DFT results

compound & system & theory & remark & shortest bond length Hf-O [Å] & longest bond length Hf-O [Å] \\
\hline
bare monoclinic HfO2(001) & surface Hf atom (bonded to 6 O; 0.8 Å below the adsorbate-free surface's top heavy atom) beside intact adsorbed B2H6, coverage 0.95 per nm² & r2SCAN+rVV10 & the surface is metastable, as it has a lower form; at best metastable, as a reacted form is lower; a bond of the surface opens & 2.04 & 2.25 \\